Simulation summary

r2SCAN, against HSE06's band edges run on ZnInGaO4 in R3m, Ca-for-In substitution finished: defect's acceptor level, above the valence-band top = 0.65 eV, defect's deepest level, from the nearer band edge = 0.65 eV, peak of the defect's emission = 1.58 eV, defect's classical barrier to capture = 0.80 eV
r2SCAN+rVV10, against HSE06's band edges run on Mg2Cd2TeSe3 in C2, Na on Cd's site finished: defect's acceptor level, above the valence-band top = 0.79 eV, defect's deepest level, from the nearer band edge = 0.79 eV, peak of the defect's emission = 1.15 eV, defect's classical barrier to capture = 0.75 eV
r2SCAN, against HSE06's band edges run on Th2Se5 in Pbcn, Te-for-Th substitution finished: defect's acceptor level, above the valence-band top = 0.49 eV, defect's deepest level, from the nearer band edge = 0.55 eV
r2SCAN+rVV10, against HSE06's band edges run on h-BN, C-for-N substitution finished: defect's acceptor level, above the valence-band top = 2.54 eV, defect's deepest level, from the nearer band edge = 2.54 eV, peak of the defect's emission = 2.63 eV, defect's classical barrier to capture = 4.94 eV
a hydrogen-like model (on r2SCAN+rVV10's band mass) run on 1T-ZrS2 in P-3m1, Lu-for-Zr substitution (remark: a hydrogen-like estimate) finished: defect's acceptor level, above the valence-band top = 0.02 eV, defect's deepest level, from the nearer band edge = 0.02 eV
a hydrogen-like model (on r2SCAN's band mass) run on CuAlTe2 in I-42d, P on Te's site (remark: a hydrogen-like estimate) finished: defect's acceptor level, above the valence-band top = 0.06 eV, defect's deepest level, from the nearer band edge = 0.06 eV
r2SCAN, against HSE06's band edges run on Cu2Al2Se3S in C2, O interstitial finished: defect's acceptor level, above the valence-band top = 0.78 eV, defect's deepest level, from the nearer band edge = 0.84 eV
r2SCAN+rVV10, against HSE06's band edges run on ordered CdSe0.75S0.25 in Pmn2_1, Ag-for-Cd substitution finished: defect's acceptor level, above the valence-band top = 0.66 eV, defect's deepest level, from the nearer band edge = 0.66 eV, peak of the defect's emission = 0.86 eV, defect's classical barrier to capture = 0.95 eV